Compound  Symmetry  System  Functional  Remark  Result
wurtzite ZnO  P63mc  Co on Zn's site, neutral, 3 unpaired electrons, 1e20 defects/cm³  PBEsol (partly with r2SCAN force constants) + T-matrix and Boltzmann transport  the same calculation in r2SCAN missed its lab check; leaves out scattering by the defect's spin or reorientation; the change in the bonds probably reaches beyond the atoms calculated; sensitive to a small gap between the defect's levels  average phonon-defect relaxation rate 1/τ at 1.5 THz, force-constant change only 0.20 ns⁻¹; average phonon-defect relaxation rate 1/τ at 2 THz, force-constant change only 0.78 ns⁻¹; average phonon-defect relaxation rate 1/τ at 3 THz, force-constant change only 6.4 ns⁻¹; average phonon-defect relaxation rate 1/τ at 4 THz, force-constant change only 7.6 ns⁻¹
(111) face of bare iridium  -  ordered monolayer of the carboxylic acid C7HF5O2 (R-COOH → RCOO* + ½ H2, R = pentafluorophenyl), molecules packed at 3.14 per nm², 2 to a cell  rev-vdW-DF2  not checked against measurements; a thicker slab probably binds a little more strongly  energy change per molecule on reaction of the gas with the uncoated surface (negative if energy is released) -1.21 eV; reaction energy per unit area relative to the uncoated surface and gas-phase molecules (negative = favorable) -3.8 eV/nm²
dimerized Si(100)-(2×1) slab with one Si–OH and one Si–H bond per dimer (all Si–OH on the same side of the row)  -  band of the O-H stretch of OH bonded to Hf and Si (one mode per cell) at the reacting site before the step O-H* + O-HfCl3* → (O)2HfCl2* + HCl (earlier: HfCl4 binds at O-H and loses Cl as HCl), cell area 1.2 nm²  r2SCAN+rVV10  not checked against measurements  IR intensity per cell with the field normal to the surface 17 km/mol
the reaction RuH2(PF3)4* → RuH(PF3)4* + H* on Al-terminated RuAl(100) precovered with 14.9 Al per nm²  -  1.61 nm² cell  harmonic transition-state theory on RPBE//rev-vdW-DF2  the layer is metastable; may be too fast, as any rise to the separated fragments isn't counted; the reactant is unbound in this method, so this means little  log10 of the forward rate constant in s⁻¹ at 200 °C 11.6; log10 of the forward rate constant in s⁻¹ at 300 °C 11.9; log10 of the forward rate constant in s⁻¹ at 400 °C 12.1
Si0.5Ge0.5(100) 2×1 with a single F bonded to each dimer atom  -  etch step F2(g) → F (on a further Ge) + F (on a further Si), with the surface's Si-Ge and Ge-F parted, and Ge-F formed (the first reaction of F2 near the Si-Si back bond of (*Si)SiF3; once the site has reacted with 2 F2), near the site: one Si atom starts bonded to Si at 2.34, Si at 2.36, Si at 2.38, Ge at 2.40 Å, 1.22 nm² cell  r2SCAN+rVV10  one random arrangement of the alloy  zero-point energy contribution to the adsorption energy prior to reaction 0.03 eV; zero-point energy correction to the reaction energy, from separated reactants to product 0.05 eV
rutile germanium dioxide  -  substitutional yttrium on the germanium site, charge 0, spin 1/2, about Cs symmetry, nucleus: O with 3 Ge at 1.87 to 1.92 Å, 2.52 Å from the atom with the most spin, mean of 2 alike  DFT-HSE06  -  principal component of A(¹⁷O) with the smallest absolute value 2.84 MHz; principal component of A(¹⁷O) with the second-largest magnitude 3.25 MHz; ¹⁷O A-tensor eigenvalue of largest magnitude -17.8 MHz; core-polarisation term of the isotropic ¹⁷O HFCC 5.44 MHz
a bilayer of WSSe (S-W-Se from the bottom) on WSSe (Se-W-S from the bottom) in AbA BcB stacking  -  under a vertical pressure of 4 GPa, sites lettered from the bottom, anions in capitals  HSE06-D3(BJ) on r2SCAN+rVV10 geometries  not checked against measurements  electrostatic potential difference (vacuum above minus vacuum below) -112.1 mV
amorphous In-Ga-Zn-O (In:Ga:Zn = 2:3:1)  -  O atom (bonded to 1 In and 2 Ga; 2.69 Å from the defect) at an O vacancy holding one H (charge +1; as H on metal; the missing O was bonded to 2 Ga and 1 Zn; nearest metals Ga at 1.7 Å, Zn at 2.2 Å, Ga at 2.2 Å, Zn at 2.8 Å and Ga at 3.2 Å)  HSE06 on r2SCAN geometries  such values missed their lab check; a learned potential made the glass; includes a lasting rearrangement of the glass  oxygen-17 quadrupolar coupling C_Q 5.67 MHz
Co_i in amorphous LaAlO3  -  total charge +2, EF halfway between the band edges, sample mean over cells with the metal at each cell's lowest-energy site  DD-PBE0 on r2SCAN geometries  not checked against measurements; a learned potential made the glass  solution energy relative to an isolated Co atom -3.77 eV
erbium-doped ZrO2, antipolar orthorhombic phase (Pbca), 6.25% of cation sites doped, 1.56% of oxygen sites vacant as compensation  -  Zr30Er2O63 SQS supercell, one configuration, matched to the polar phase's (111) plane at +2% biaxial strain, own lowest-energy orientation  r2SCAN+rVV10  not checked against measurements  smallest of the three pseudocubic lattice parameters 5.098 Å; intermediate edge length of the pseudocubic cell 5.151 Å; largest pseudocubic lattice parameter 5.306 Å
diffusion of the pair of substitutional S and a vacancy on Al sites along the coincidence interface of Al3Sc(111) with two sheets of graphene  -  3:16 surface unit cell match, twist angle 30°, graphene strain 1.8% and 1.8%  rev-vdW-DF2  the same calculation in r2SCAN missed its lab check; an idealized interface  Em along [10-1] 1.46 eV; Em along [-12-1] 1.46 eV; lowest-direction migration energy relative to bulk 0.22 eV; migration barrier in the easiest direction minus the bulk's, plus the segregation energy -1.50 eV
tetragonal Al2SbAs  P-4m2  substitutional bromine on the antimony site, ordered alloy  r2SCAN+rVV10  -  nearest-neighbour Br–Al distance, charge state 0 2.46 Å; displacement of Br from the lattice site in charge state 0 0.96 Å
cubic indium phosphide  F-43m  P knock-on, 10.9 eV PKA bonded to 4 In, 144-atom supercell, 0 K, recoil along [0.75 0.4 1], 54° from the direction to a bonded neighbor, impact parameter 1.4 Å relative to the P atom 3.9 Å ahead, single trajectory  r2SCAN molecular dynamics  -  residual In vacancy count 0.00; residual P vacancy count 0.00; number of displaced atoms remaining (interstitial, off-site or antisite) 2; number of atoms relocated to another lattice site of their own species 1; final PKA distance d_final from its starting site 3.9 Å
aqueous reaction of HCl with Ti(OH)3-NHTi(OH)3 (a model cluster for the oxidised surface of titanium nitride) that breaks the Ti–N bond  -  pathway with the new ligand coordinating to the metal first, 3 additional explicit waters, preformed etchant complex at 1 mol/L  ωB97M-V/SMD//B3LYP-D4  this method missed its lab check; no saddle was found, so a constrained structure stands in for it; includes the metal's uptake of water; the metal may hold too few waters; forms with a further bridge, which can be much lower, were left out  ΔE_elec of the Ti–N bond-breaking transition state TS2 vs. separated reactants -106.2 kJ/mol
m-hafnium oxide  -  complex of substitutional niobium on the hafnium site and the oxygen self-interstitial, charge 0, spin 1/2, about C1 symmetry, nucleus: Hf with 8 O at 2.06 to 2.34 Å, 2.11 Å from the atom with the most spin  DFT-HSE06  this charge is never the stable one; the isotropic part lacks core polarization  ¹⁷⁷Hf principal hyperfine coupling constant (smallest in magnitude) -26.2 MHz; intermediate-magnitude principal value of the ¹⁷⁷Hf hyperfine tensor -26.6 MHz; ¹⁷⁷Hf HFC principal value Aii (greatest in magnitude) -28.2 MHz
amorphous In-Ga-Zn-O (In:Ga:Zn = 5:1:6)  -  O atom (bonded to 2 In and 2 Zn at 2.01 to 2.18 Å), quenched, defect-free, sample ID 7  DFT-r2SCAN  such values missed their lab check; a learned potential made the glass  oxygen-17 quadrupolar coupling C_Q -2.48 MHz; electric field gradient asymmetry parameter 0.33
cubic Y2O3  Ia-3  interstitial O next to interstitial O, charge -1, spin 1/2, about C1 symmetry, nucleus: O with 1 O at 1.46 Å and 3 Y at 2.21 to 2.39 Å, part of the defect, 5.63 Å from the atom with the most spin  DFT-HSE06  this charge is never the stable one  Fermi contact hyperfine coupling a_iso of ¹⁷O -0.03 MHz; anisotropic ¹⁷O hyperfine coupling constant b (A∥ = a + 2b) -0.16 MHz; oxygen-17 quadrupole coupling constant (QCC) -18.3 MHz; asymmetry parameter η 0.04; ∫(ρ↑ − ρ↓) dV over the atom's Voronoi cell 0.000 electrons
bare Ge(100) slab with p(2×2) dimer buckling  -  W atom (in F4W; bonded to 4 F, and to 3 Ge of the surface) of the adsorbed product of the step WF5* → WF4* + F* (earlier: WF6 dissociates at its bond to F), surface concentration Γ = 0.78 nm⁻²  PBEsol ΔSCF on r2SCAN+rVV10 geometries  its lab check passed, but had no case like this; its calibration, in a metal, may not carry over; the product may have lower forms; less sure, as electrons probably drifted into a level that the hole pulls down; less sure for a transition metal in a compound  W 4f7/2 core ionization energy (relative to the vacuum level of the surface with no adsorbate, calibrated using one experimental peak) 38.50 eV
a-In-Al-Zn-O (In:Al:Zn = 3:1:2) containing an H_i defect  -  S4 (154-atom structural model)  DD-PBE0 + transition-state theory with r2SCAN prefactors  a learned potential made the glass; the activation energy is too high, to judge by measurements on In-Ga-Zn oxides  log10(D [cm²/s]) (q = +1, T = 100 °C) -20.7; log10(D [cm²/s]) (q = +1, T = 200 °C) -16.7; log10(D [cm²/s]) (q = +1, T = 300 °C) -14.1; log10(D [cm²/s]) (q = +1, T = 400 °C) -12.3
4H-silicon carbide  -  substitutional titanium on the carbon site, 4H, Ti_C(h), off-center and interstitial-plus-vacancy-like, charge +1, 1 unpaired electron, [Ti_C] = 1e20 cm⁻³, free-carrier scattering not included, direction-averaged value  PBEsol (partly with r2SCAN force constants) + T-matrix and Boltzmann transport  the same calculation in r2SCAN missed its lab check on dopants that give free carriers; the defect's scattering is probably a little low; leaves out scattering by the defect's spin or reorientation; from a small supercell, whose images affect the defect strongly  lattice thermal conductivity κL at room temperature including only the force-constant perturbation of the defect 164 W/m·K
near-interfacial V_Ge center in a GeO2-on-Ge(001) stack  -  2.1 Å into the Ge from interface 1, Ge coordination 4  HISS  one site in one model; shallow levels aren't counted; the defect moves or rebonds away from this site; includes a wider rearrangement of the stack  equilibrium trap charge state with EF at Ev of Ge 0.00 e; defect charge state with the Fermi level at the Ge conduction band edge -2 e
reaction HfCpCl3* + H* → HfCl3* + CpH* on Si-terminated HfSi(210) (axes b < c < a)  -  -  harmonic transition-state theory on r2SCAN+rVV10//rev-vdW-DF2  the same calculation in rev-vdW-DF2 missed its lab check on barriers; only an estimate, as no saddle converged  log10 of the forward rate constant in site⁻¹ s⁻¹ at 200 °C and unit coverages -13.1; log10 of the forward rate constant in site⁻¹ s⁻¹ at 300 °C and unit coverages -8.6; log10 of the forward rate constant in site⁻¹ s⁻¹ at 400 °C and unit coverages -5.4; lg(k_rev/s⁻¹) at 300 °C, site-normalised, unit coverages -2.9
a-InZnO (In:Zn = 5:1)  -  In atom (bonded to 5 O; 3.96 Å from the defect) at interstitial H (charge -1; as H on metal; nearest metals In at 1.7 Å, In at 2.5 Å, In at 3.1 Å, In at 3.3 Å and In at 3.4 Å)  DFT-r2SCAN  not checked against measurements; a learned potential made the glass; usually not the lowest form at this charge; includes a lasting rearrangement of the glass; without the cell's charged background, about 0.2 eV higher per unit of positive charge; with the core hole its sign may differ  initial-state In 1s core-level binding energy shift relative to the In average in the defect-free film -0.33 eV; ΔEB(In 1s, initial state) with respect to the same site in the defect-free cell -0.08 eV
cyclo[CCH(O)CH2CH2CCHCHCH2]_ads → cyclo[CCH(O)CH2CH2CCHCHCH]_ads + H_ads at the rhodium (100) surface  -  -  rev-vdW-DF2  not checked against measurements  energy change of the surface reaction, each species adsorbed on its own -0.31 eV
intermediate of the gas-phase protolysis RuCp2 + PH3 → Ru(PH2)Cp + CpH  -  singlet, whose only reacting bonds are the old Ru-C and the new Ru-P, off the path  PW6B95-D3(BJ)//ωB97X-D3(BJ)  not checked against measurements  ΔH_298 with respect to the isolated reactants 152.3 kJ/mol
β-Ga2O3  C2/m  Ca on Ga's site next to Li on Ga's site, charge -2, spin 1/2, on the Ga site with 4 O at a mean 1.84 Å and the Ga site with 6 O at a mean 2.00 Å, about C1 symmetry, nucleus: O with 3 Ga at 1.84 to 1.96 Å, 2.76 Å from the atom with the most spin  DFT-HSE06  -  principal component of A(¹⁷O) with the smallest absolute value -0.37 MHz; principal component of A(¹⁷O) with the second-largest magnitude -0.48 MHz; ¹⁷O A-tensor eigenvalue of largest magnitude -10.6 MHz; core-polarisation term of the isotropic ¹⁷O HFCC 2.45 MHz
Mo(C6H6)2 adsorbed on the Cl-precovered (6.1 nm⁻²), Si-terminated (112) surface of tetragonal MoSi2  -  surface cell area 1.65 nm²  rev-vdW-DF2  this method missed its lab check on clean surfaces; the surface itself rearranges; includes a transfer of charge that depends on the cell, and is probably overstated; the search may have missed a lower arrangement of the layer; may include a further rebuilding of the surface  adsorption energy, with more negative values meaning stronger binding -1.35 eV; ΔE_ads relative to the clean surface (positive = weaker adsorption) -0.30 eV
clean (110) surface of tungsten  -  surface W atom (bonded to 10 W, and to C and O of the adsorbate; 0.1 Å above the adsorbate-free surface's top heavy atom) beside the adsorbed product of the step Cu(acac)2 → Cu(acac)* + acac*, surface concentration Γ = 0.88 nm⁻²  r2SCAN on r2SCAN+rVV10 geometries  the product may have lower forms  ground-state Bader charge of W 0.33 e; Bader charge of W with the core hole (hole charge included) -0.24 e
amorphous InGaZnO4  -  reaction Ga-O + HBr → Ga-Br + H-O of one molecule with one Ga-O bond, lowest found in a search over such bonds  rev-vdW-DF2 on r2SCAN+rVV10 geometries  the same calculation in r2SCAN+rVV10 missed its lab check on reaction energies; a learned potential made the glass; the search is unsure in glasses with a metal; includes a lasting rearrangement of the glass  product-state energy with the free molecule plus empty glass as the zero of energy (negative = more stable) -1.03 eV
C vacancy with added H near the interface of nitrided SiO2 on the polar faces of 4H-SiC  -  3.8 Å from interface 1 into the 4H-SiC, Si-face (0001) 4H-SiC in contact with nitrided SiO2  DFT-HSE06  one site in one model; the passivant doesn't stay bonded at the defect; the defect moves or rebonds away from this site  net spin magnetic moment in charge state -1 0.00 μ_B; nearest-neighbor distance of the H atom, to C, charge state -1 1.090 Å; intrinsic atomic orbital charge, H atom, q = -1 0.18 e
the reaction N2O* → NO* + N* on Pt(111)  -  -  harmonic transition-state theory on RPBE//rev-vdW-DF2  an earlier saddle may be higher; the reactant is unbound in this method, so this means little  log10 of the forward rate constant in s⁻¹ at 200 °C 5.4; log10 of the forward rate constant in s⁻¹ at 300 °C 6.4; log10 of the forward rate constant in s⁻¹ at 400 °C 7.2
4-atom tin nucleus on the clean GaAs(110) surface  -  most stable structure located, not reacted with the substrate  rev-vdW-DF2  the same calculation in r2SCAN+rVV10 missed its lab check; the flat form isn't level  Eb = [n E_adatom/slab − E_cluster/slab − (n − 1) E_slab]/n 0.32 eV; energy to remove one atom from the cluster as an isolated adatom 0.56 eV; binding energy relative to separate adsorbed clusters of 2 and 2 atoms (positive if bound) 0.53 eV